Simulation summary

At the r²SCAN+U level, Ba2Ni(BO3)2 (#12) shows an electron effective mass of 4.40 mₑ.
At the r²SCAN+rVV10 level, Rb2SeI4 (#139) shows a formation energy relative to the convex hull of 44 meV atom⁻¹, a cohesion energy of 2.42 eV per atom, a ρ of 4.01 g cm⁻³ and a formation enthalpy with spin-orbit coupling of -0.953 eV per atom.
According to DFT (r2SCAN), ScMg3Zn8 (#156) has a density of states at the Fermi level of 0.31 per eV per atom.
According to r²SCAN+rVV10, LiCu5Br6 (#156) has an effective mass of holes in the a–b plane of 1.4 mₑ.
At the r²SCAN+rVV10 level, Sc5HfSb6 (C2/m) shows a nearest-neighbour bond length d(Hf–Sb) of 2.90 Å and a nearest-neighbour bond length d(Sc–Sb) of 2.92 Å.
According to DFT (r2SCAN), TaNbCo4 (F-43m) has a reflection dip wavelength λ_dip of 510 nm and a R_min at the reflectivity dip of 55 %.
According to DFT (r2SCAN), SrTh(BO3)2 (R-3) has an electron effective mass of 0.65 mₑ.
According to r²SCAN+U+rVV10, KSn2VCl8 (P-1) has a nearest-neighbour bond length d(V–Cl) of 2.35 Å, a nearest-neighbour bond length d(Sn–Cl) of 2.61 Å and a nearest-neighbour bond length d(K–Cl) of 3.07 Å.
At the DFT (r2SCAN) level, K2SbF6 (#136) shows a mean atomic volume of 19.7 Å^3/atom.
According to DFT (r2SCAN), Zr2CoCu (P21/m) has a ħω_p of 2.32 eV, a Fermi-surface rms average of vF of 2.26 ×10⁵ m/s, a ρλ of 23.1 ×10⁻¹⁶ Ω m², a lowest free-carrier plasma energy of 2.30 eV, a max. plasma freq. of 2.35 eV and a ρ0λ along the best axis of 21.8 ×10⁻¹⁶ Ω m².
According to DFT (r2SCAN), La5Pt2Bi (#140) has a ΔEf of -0.99 eV per atom.
According to DFT (r2SCAN), Y5Cu4Ag (#123) has a hyperbolic bandwidth of 0.00 eV and an average interband ε₂ between 800 and 2500 nm of 30.
According to DFT (r2SCAN), Fe5Co6Ge (#71) has a ħω_p of 5.11 eV, a Fermi-surface rms average of vF of 6.64 ×10⁵ m/s, a ρλ of 14.9 ×10⁻¹⁶ Ω m², a lowest free-carrier plasma energy of 4.58 eV, a max. plasma freq. of 5.49 eV and a ρ0λ along the best axis of 13.2 ×10⁻¹⁶ Ω m².
According to r²SCAN+U, CuTa2(P2O7)3 (#14) has a nearest-neighbour bond length d(P–O) of 1.46 Å, a nearest-neighbour bond length d(Ta–O) of 1.95 Å and a nearest-neighbour bond length d(Cu–O) of 1.96 Å.
According to DFT (r2SCAN), Cu8GaGe2 (Immm) has a mean atomic volume of 12.9 Å^3/atom.
According to r²SCAN+rVV10, La2AuInTe5 (#36) has a stiffness matrix element C44 of 19.0 GPa, a stiffness matrix element C55 of 18.3 GPa and a stiffness matrix element C66 of 25.1 GPa.